{"compound": "amorphous In-Ga-Zn oxide (In:Ga:Zn = 3:1:1)", "system": "O atom (bonded to 2 In, 1 Ga and 1 Zn; to 2 In and 1 Ga without the defect; 2.43 Å from the defect) at an O vacancy with one H 2.9 Å away (charge -1; as H on metal; the missing O was bonded to 2 In, 1 Ga and 1 Zn; the metals nearest to the vacant site are In at 1.4 Å, Ga at 1.7 Å, In at 2.5 Å, Zn at 2.5 Å and In at 3.6 Å)", "method": "LAK on r2SCAN geometries", "remark": "such values missed their lab check; a learned potential made the glass; metals trap two of the electrons, and in HSE06 such forms are almost never as stable as charge +1; the sign means little, as η is near 1", "quadrupole coupling C_Q of ¹⁷O [MHz]": 3.41}
{"compound": "amorphous oxide with a metal composition of In:Ga:Zn = 1:3:6", "system": "O atom (bonded to 1 Ga and 2 Zn at 1.85 to 1.96 Å), defect-free, quenched sample 5", "method": "LAK on r2SCAN geometries", "remark": "such values missed their lab check; a learned potential made the glass", "quadrupole coupling C_Q of ¹⁷O [MHz]": 4.52}
{"compound": "bcc Mo Σ19 (116)[1-10] symmetric tilt grain boundary containing Sb", "system": "one solute atom per 0.61 nm²", "method": "r2SCAN meta-GGA", "remark": "not checked against measurements", "free-surface segregation energy from a substitutional site in bulk Mo (negative if bound) (solute at its most stable site on either fracture surface) [eV]": -3.43}
{"compound": "bare Co(0001)", "system": "Si atom (in C5H16NSi2; bonded to N and 2 C, and to Co of the surface) of reacted SiMe3(NHSiMe3) (split into C5H16NSi2 (on Co) and CH3 (on Co)), coverage 0.68 per nm²", "method": "r2SCAN ΔSCF on r2SCAN+rVV10 geometries", "remark": "its lab check passed, but had no case like this; other products may be lower", "core-level Si 2p3/2 binding energy (from the Fermi level, calibrated to one measured line) [eV]": 99.80}
{"compound": "Rh", "space_group": "Fm-3m", "system": "in shear on (110) along [1-10], other stresses relaxed", "method": "DFT (PBEsol)", "remark": "the same calculation in r2SCAN missed its lab check; in r2SCAN an instability sets in before the peak", "ideal shear strength (first peak of the true stress) [GPa]": 20.7}
{"compound": "H3PO4 attack on SiF3-CH2SiH3 (a cluster representing SiC or SiCO) in water leading to Si–C cleavage", "system": "3 further explicit waters, etchant at 1 mol/L, associative path", "method": "ωB97M-V/SMD//B3LYP-D4", "remark": "this method missed its lab check", "electronic energy of the reactant complex relative to the separated reactants [kJ/mol]": -29.0, "electronic energy of the first transition state relative to the separated reactants (2 Si-O bonds form) [kJ/mol]": 10.2, "electronic energy of the intermediate relative to the separated reactants (adduct) [kJ/mol]": -19.1, "electronic energy of the second transition state relative to the separated reactants (Si-C breaks and H transfer) [kJ/mol]": 85.4, "electronic energy of the product complex relative to the separated reactants [kJ/mol]": -113.8}
{"compound": "gaseous TaO2Cl", "system": "name: chlorodioxotantalum", "method": "binary-encounter-Bethe (BEB) theory on G0W0 levels//ωB97X-D3(BJ)", "remark": "not checked against measurements", "total electron-impact ionization cross section at 12 eV [Å²]": 0.0906, "total electron-impact ionization cross section at 15 eV [Å²]": 1.38, "total electron-impact ionization cross section at 20 eV [Å²]": 3.94, "total electron-impact ionization cross section at 30 eV [Å²]": 7.28, "total electron-impact ionization cross section at 50 eV [Å²]": 10.2, "total electron-impact ionization cross section at 70 eV [Å²]": 11.0}
{"compound": "polar Pca2₁ phase of Hf0.5Zr0.5O2 with 6.25 cat.% Y and Cl on 3.12% of anion sites", "system": "stress-free, one quasi-random Hf15Zr15Y2O62Cl2 cell", "method": "r2SCAN meta-GGA", "remark": "not checked against measurements", "lattice constant a [Å]": 5.314, "lattice constant b [Å]": 5.105, "lattice constant c [Å]": 5.120}
{"compound": "Zr4Al3", "space_group": "#191", "system": "Zr lattice sites left vacant at random, 6.2 per 100 lattice sites, or 11% of the Zr sites, begun with parallel moments", "method": "DFT (PBEsol)", "remark": "many defects may have changed form on relaxing; relaxed without spin", "typical distance from Al to the nearest Al [Å]": 2.67, "typical distance from Al to the nearest Zr [Å]": 2.95, "typical distance from Zr to the nearest Zr [Å]": 3.03}
{"compound": "adsorbed atomic I on the Al-terminated (001) surface of θ-phase CuAl2 with a preadsorbed Cu coverage of 21.9 nm⁻²", "system": "1.46 nm² cell", "method": "r2SCAN+rVV10//rev-vdW-DF2", "remark": "the same calculation in rev-vdW-DF2 missed its lab check on clean surfaces; the surface itself rearranges; the layer rearranges into a lower form than its reference; the layer is metastable", "adsorption energy (negative if bound) [eV]": -3.33, "change in adsorption energy from the clean surface (positive if weaker) [eV]": -0.35}
{"compound": "GaN (gallium mononitride)", "system": "Sc–Cd defect pair (Sc_Ga–Cd_Ga), charge 0, spin 1/2, about Cs symmetry, nucleus: Ga with 4 N at 1.93 to 1.95 Å, 1.95 Å from the atom with the most spin", "method": "r2SCAN on HSE06 geometries", "remark": "the isotropic part lacks core polarization; in a test radical the isotropic part was over 25% off the all-electron value", "isotropic ⁶⁹Ga hyperfine coupling a [MHz]": -76.3, "axial ⁶⁹Ga hyperfine coupling b (A∥ = a + 2b) [MHz]": 1.46}
{"compound": "TiSi2", "space_group": "Cmcm", "system": "Ge migration by the vacancy mechanism, on Si's site, paired with a vacancy of Si, axes a < c < b", "method": "r2SCAN meta-GGA", "Bader charge of Ge (at the transition state) [e]": -0.54, "magnetic moment of Ge (at the transition state) [μB]": 0, "relaxation volume (at the transition state) [Å³]": -2.1, "shortest Ge-Si distance (at the transition state) [Å]": 2.52, "shortest Ge-Ti distance (at the transition state) [Å]": 2.65}
{"compound": "CuAu-I ordered In0.5Ga0.5As", "system": "antisite As on the Ga sublattice, net spin 1 μB at charge +1 and 0 μB at charge 0", "method": "DD-r2SCAN", "transition level above valence band (+1/0) [eV]": 0.54, "transition level below conduction band (+1/0) [eV]": 0.11}
{"compound": "the reaction N2* → 2 N* on Ir(211) precovered with 9.1 NH per nm²", "system": "1.09 nm² cell", "method": "harmonic transition-state theory on rev-vdW-DF2", "remark": "this method missed its lab check on clean surfaces' barriers; the barrier may be too high, as the path starts above the reactants' lowest state", "log10 of the backward rate constant in s⁻¹ (300 °C, per site at unit coverages)": 4.9, "log10 of the reaction probability per collision from the gas (300 °C, if the layer doesn't block it)": -22.9}
{"compound": "bare (-111) surface of monoclinic ZrO2", "system": "surface O atom (bonded to 2 Zr, and to Ti of the adsorbate; 0.1 Å above the adsorbate-free surface's top heavy atom) beside intact adsorbed TiCl4, coverage 0.75 per nm²", "method": "r2SCAN+rVV10", "shortest bond length O-Zr [Å]": 2.15, "longest bond length O-Zr [Å]": 2.34, "bond length O-Ti (to the adsorbate) [Å]": 1.74}
{"compound": "the gas-phase abstraction Rh(acac)(cod) + CH3 → Rh(CH3C(O)CHC(CH2)O)(cod) + CH4", "system": "acac: acetylacetonate, cod: 1,5-cyclooctadiene", "method": "ωB97X-D3(BJ)", "C-H distance (reacting bond in the first reactant) [Å]": 1.10, "C-H Mayer bond order (reacting bond in the first reactant)": 0.96, "Hirshfeld charge on the Rh in the first reactant [e]": 0.34, "Hirshfeld charge on the C at the reaction site in the first reactant [e]": -0.12}